First-principles data

[PET-OMat-S (machine-learned potential)] AgPdV2 (P4/mmm): VRH shear modulus G = 61.01 GPa, VRH Young's modulus = 161.9 GPa, C11 = 196.7 GPa, C12 = 162.6 GPa, C13 = 111.8 GPa, C33 = 239.7 GPa
[MACE-MPA-0 (machine-learned potential)] NiCo6Ag (P4/mmm): VRH shear modulus G = 83.17 GPa, VRH Young's modulus = 215.7 GPa, C11 = 252.5 GPa, C12 = 145.1 GPa, C13 = 142.0 GPa, C33 = 231.9 GPa
[SevenNet-l3i5 (machine-learned potential)] F4K2O2Te (I4/m): VRH shear modulus G = 7.12 GPa, VRH Young's modulus = 17.95 GPa, C11 = 17.79 GPa, C12 = 7.57 GPa, C13 = 9.26 GPa, C33 = 28.66 GPa
[PET-MAD-S 1.6 (machine-learned potential)] BaLiSeF (P4/nmm): VRH shear modulus G = 25.80 GPa, VRH Young's modulus = 64.27 GPa, C11 = 88.48 GPa, C12 = 12.28 GPa, C13 = 31.40 GPa, C33 = 54.58 GPa
[PET-OMat-S (machine-learned potential)] Al2Fe2NiRhTi2 (P-4m2): VRH shear modulus G = 90.72 GPa, VRH Young's modulus = 233.1 GPa, C11 = 312.1 GPa, C12 = 100.0 GPa, C13 = 126.5 GPa, C33 = 291.0 GPa
[PET-MAD-S 1.6 (machine-learned potential)] GeSi5Sn4 (R3m): VRH shear modulus G = 33.61 GPa, VRH Young's modulus = 85.09 GPa, C11 = 111.0 GPa, C12 = 40.40 GPa, C13 = 31.16 GPa, C33 = 117.6 GPa
[PET-OMAD-S (machine-learned potential)] Ag7Cd (Fmmm), on the lattice of Ag7In: VRH shear modulus G = 35.16 GPa, VRH Young's modulus = 94.67 GPa, isotropic Poisson ratio (VRH) = 0.346, aggregate compressional wave velocity V_P = 3.773 km s⁻¹, transverse elastic wave velocity in the polycrystal = 1.830 km s⁻¹, Θ_D (elastic) = 237.4 K
[EAM (force field)] Ni3W (P21/m) (remark: doubtful: it relaxed to a cell whose proportions differ from the given one's by over 8%): VRH shear modulus G = 58.09 GPa, VRH Young's modulus = 156.0 GPa, isotropic Poisson ratio (VRH) = 0.343, aggregate compressional wave velocity V_P = 4.423 km s⁻¹, transverse elastic wave velocity in the polycrystal = 2.161 km s⁻¹, Θ_D (elastic) = 315.6 K
[PET-MAD-S 1.6 (machine-learned potential)] CaF2I2Rb2 (I4/mmm): VRH shear modulus G = 13.65 GPa, VRH Young's modulus = 33.38 GPa, C11 = 47.94 GPa, C12 = 26.11 GPa, C13 = 6.24 GPa, C33 = 25.42 GPa
[HSE06] Ir7Cd (Fm-3m): VRH shear modulus G = 190.8 GPa, VRH Young's modulus = 481.6 GPa, C11 = 531.6 GPa, C12 = 240.5 GPa, C44 = 228.7 GPa, isotropic Poisson ratio (VRH) = 0.262
[PET-MAD-S 1.6 (machine-learned potential)] AuInNb (P63/mmc): VRH shear modulus G = 53.20 GPa, VRH Young's modulus = 143.2 GPa, C11 = 237.3 GPa, C12 = 150.3 GPa, C13 = 91.66 GPa, C33 = 255.1 GPa
[PET-OMat-S (machine-learned potential)] Ag8Pb (I4/mmm): VRH shear modulus G = 16.78 GPa, VRH Young's modulus = 46.84 GPa, C11 = 99.16 GPa, C12 = 52.36 GPa, C13 = 70.82 GPa, C33 = 90.05 GPa
[MACE-MPA-0 (machine-learned potential)] BaBiN3 (Pm-3m): VRH shear modulus G = 41.69 GPa, VRH Young's modulus = 105.1 GPa, C11 = 157.1 GPa, C12 = 31.05 GPa, C44 = 31.43 GPa, isotropic Poisson ratio (VRH) = 0.260
[r2SCAN] Ca2HfO4 (I4/mmm), at 15 GPa: VRH shear modulus G = 93.11 GPa, VRH Young's modulus = 242.5 GPa, C11 = 433.4 GPa, C12 = 76.06 GPa, C13 = 114.8 GPa
[PBEsol] MoO3 (P63): VRH shear modulus G = 56.78 GPa, VRH Young's modulus = 137.3 GPa, C11 = 144.7 GPa, C12 = 40.80 GPa, C13 = 36.54 GPa
[rigid-ion Morse (force field)] BaO6SrZr2 (R3m) (remark: doubtful): VRH shear modulus G = 102.8 GPa, VRH Young's modulus = 259.3 GPa, isotropic Poisson ratio (VRH) = 0.261, aggregate compressional wave velocity V_P = 7.449 km s⁻¹, transverse elastic wave velocity in the polycrystal = 4.235 km s⁻¹, Θ_D (elastic) = 573.7 K